Computed values

| compound | space group | system | theory | remark | result | expt. |
|---|---|---|---|---|---|---|
| (110)-oriented zinc-blende gallium arsenide surface | #216 | 8.0 Å thick film | WC | doubtful: it includes the strain energy of another functional's geometry | E_surf 0.67 J/m2 | surface energy = 0.73 J/m² (single crystal, (110) face, indentation bend fracture) |
| orthorhombic Ga2AlAs3 | #44 | point defect Sn_As (next to 1 Al and 3 Ga), 1-in-15 doping, with +0.75% equibiaxial strain parallel to (001) | PET-MAD-S 1.6 (machine-learned potential) | - | substitution energy 1.95 eV | - |
| cubic Sc3TiN4 | #221 | point defect Pb_Ti, 1 of 4 replaced | DFT (PBE) | - | density of states N(E) averaged over approximately EF ± 0.4 eV 0.157 states/eV per atom | - |
| Ge4S5Se3 | - | 2D sheet | rSCAN | doubtful | VBM depth below vacuum 5.87 eV | - |
| rhombohedral Pb2SSe | #166 | point defect Pb_Se^{0}, 52-atom supercell, referenced to the pure elements | DFT (PBE) | doubtful: it includes the strain energy of another functional's geometry | ΔEf 3.18 eV | - |
| tetragonal germania | - | - | HSE06@PBE | - | theoretical maximum gap around the Fermi energy 3.484 eV; theoretical E_LUMO − E_HOMO 3.484 eV | band gap = 4.68 eV (rutile) |
| rhombohedral YZnGaO4 | #160 | - | DFT (PBEsol) | - | theoretical maximum gap around the Fermi energy 2.295 eV; theoretical E_LUMO − E_HOMO 2.295 eV | - |
| ZrSnS4 | P2/m | - | DFT-LDA | - | theoretical bandgap energy 0.00 eV | - |
| Li2O | Fm-3m | (110) surface, 14.7 Å film | PW91 | - | VBM depth below vacuum 4.88 eV | - |
| monoclinic Cd5S3Se2 | #8 | point defect As_Se (site 1 of 2), 1 of 6 replaced | DFT (PBEsol) | - | a-axis length 7.216 Å; unit-cell parameter b 4.169 Å; c-axis lattice parameter 17.37 Å; average distance from the dopant site to its 4 nearest neighbors 2.564 Å; relative change in volume per atom -0.163 % | - |
| (11-20)-oriented rhombohedral HgZnSeTe surface | #160 | 6.5 Å thick film | r2SCAN meta-GGA | - | mean NN distance 2.512 Å; slab thickness d between the centres of the outermost atoms 4.703 Å; shortest interatomic distance 2.382 Å | - |
| hexagonal hafnium diboride | - | - | DFT (PBEsol) | - | a-axis length 3.127 Å; c-axis lattice parameter 3.450 Å | a = 3.142, c = 3.477 Å (AlB2 type) |
| P2Se3 | P21/c | sheet, 1 layer | DFT-LDA | - | EA 3.50 eV | - |
| Ge5SiN8 | I-4 | neutral Ge vacancy (site 2 of 2), 28-atom cell, from the pure elements | DFT (PBE) | doubtful: it includes the strain energy of another functional's geometry | ΔEf 7.25 eV | - |
| triclinic PbSnSe2 | #1 | point defect Se_Pb^{0} (site 3 of 3), 24-atom supercell, referenced to the pure elements | r2SCAN meta-GGA | doubtful: it includes the strain energy of another functional's geometry | ΔEf 2.33 eV | - |
| cubic KNaNiF6 | #216 | - | PBE+U | - | average electron effective mass 2.36 mₑ | - |
| hexagonal Sr2Sc2CAs2 | #187 | - | DFT-LDA | - | density of states N(E) averaged over approximately EF ± 0.4 eV 0.374 states/eV per atom | - |
| trigonal YSc2N3 | #164 | - | PW91 | doubtful: it includes the strain energy of another functional's geometry | formation energy -1.86 eV per atom | - |
| (110)-oriented orthorhombic MoReS2Te2 surface | #44 | 5.0 Å thick film | DFT (PBEsol) | - | mean NN distance 2.450 Å; slab thickness d between the centres of the outermost atoms 3.724 Å; shortest interatomic distance 2.298 Å | - |
| (110)-oriented tetragonal TaTiC2 surface | #123 | 6.6 Å thick film | MACE-MPA-0 (machine-learned potential) | - | E_surf 2.10 J/m2 | - |
| manganese aluminum germanide | - | (100)-oriented slab, ~10 Å thick, outermost Mn replaced by Cr | PBE+rVV10L | - | WF 4.52 eV | - |
| (110)-oriented monoclinic NiCu surface | #12 | 7.1 Å thick film | r2SCAN meta-GGA | - | density of states N(E) averaged over approximately EF ± 0.2 eV 0.693 states/eV per atom; degree of spin polarisation around EF -60.72 %; largest atomic spin magnetic moment 0.790 μ_B | - |
| orthorhombic AuCuIn8 | #21 | - | PET-MAD-S 1.6 (machine-learned potential) | - | Hill-averaged shear modulus GH 9.83 GPa; modulus of elasticity (Hill average) 27.77 GPa; isotropic Poisson ratio (VRH) 0.413; polycrystalline longitudinal sound velocity 2.833 km s⁻¹; polycrystalline transverse sound velocity 1.092 km s⁻¹; elastic-constant Debye temperature TD 128.3 K | - |
| tetragonal Ta8CoNi3 | #89 | - | EAM (force field) | - | Hill-averaged shear modulus GH 50.11 GPa; modulus of elasticity (Hill average) 136.4 GPa; Γ-point frequency of the computational cell's topmost phonon branch 302.8 1/cm; mixing enthalpy with respect to I4/mcm Ta2Co and I4/mcm Ta2Ni 0.325 meV per atom; isotropic Poisson ratio (VRH) 0.361; polycrystalline longitudinal sound velocity 3.919 km s⁻¹ | - |
| monoclinic BiSbS3 | #12 | 2D sheet, 1 layer thick | HSE06@PBE | - | EA 4.63 eV | - |
| tetragonal ScNbSi4 | #139 | point defect v_Nb^{0}, 24-atom supercell, referenced to the pure elements | PET-OMat-S (machine-learned potential) | - | ΔEf 2.18 eV | - |
| monoclinic Bi2Sb2TeS5 | #8 | - | PET-OMAD-S (machine-learned potential) | doubtful: it includes the strain energy of another functional's geometry | formation energy -0.30 eV per atom | - |
| (11-20)-oriented hexagonal NiHI surface | #194 | 11.1 Å thick film | DFT (PBE) | - | slab thickness d between the centres of the outermost atoms 9.352 Å; shortest interatomic distance 1.614 Å | - |
| WC-type NbN | P-6m2 | - | WC | doubtful: it includes the strain energy of another functional's geometry | formation energy -1.34 eV per atom | NbN (phase not stated): formation enthalpy = -59 kcal/mol (298 K) |
| 2H-SiC | P63mc | (11-20) surface, 6.2 Å film, hydrogen-capped | r2SCAN meta-GGA | - | EA 1.63 eV | - |
| (100)-oriented orthorhombic Rb2SnO2 surface | #19 | 11.8 Å thick film | PBEsol+D3(BJ) | doubtful: it includes the strain energy of another functional's geometry | E_surf 0.44 J/m2 | - |
| LaH3 | Fm-3m | (110) surface, 5.8 Å film | DFT (PBEsol) | - | E_surf 0.97 J/m2 | - |